Computed values

crystal & case & theory & remark & energy relative to the start at s = 2.93 Å [meV per 5-atom cell] & energy relative to the start at s = 3.38 Å [meV per 5-atom cell] & energy relative to the start at s = 3.85 Å [meV per 5-atom cell] & energy relative to the start at s = 4.29 Å [meV per 5-atom cell] & energy relative to the start at s = 4.69 Å [meV per 5-atom cell] & energy relative to the start at s = 5.08 Å [meV per 5-atom cell] \\
\hline
two-dimensional α-type In$_{2}$Se$_{3}$ monolayer & at -4% biaxial strain, uniform polarization reversal at fixed lattice, starting with the fourfold metal below and sixfold above, s is the path length over all atoms & r2SCAN+rVV10 & not checked against measurements & -90.9 & -71.3 & -20.9 & 6.5 & 10.1 & 4.2 \\